Calculated properties

formula  symmetry  case  method  remark  m$_{e}$* [mₑ]
CdHgZn$_{2}$S$_{4}$  No. 6  -  GGA-PBEsol  -  0.11
Rb$_{2}$MgBr$_{2}$Cl$_{2}$  No. 139  at the lattice parameters of Cs$_{2}$MgBr$_{2}$Cl$_{2}$  r2SCAN+SOC  -  0.39
TePCl  No. 156  -  rev-vdW-DF2  -  0.19
Zn$_{4}$SbP$_{3}$Br$_{4}$  No. 8  -  GAM  -  0.29
Cd$_{2}$Zn$_{2}$Se$_{3}$Te  No. 5  -  vdW-DF-cx  -  0.07
La2ScInO6  P21/c  at 9 GPa  GGA-PBEsol  -  0.80
RbAuCl$_{4}$  No. 15  -  r²SCAN  doubtful: the result may have an error that comes from the set-up or the analysis  6.95
SrPtH$_{4}$  No. 71  -  revTPSS  -  0.28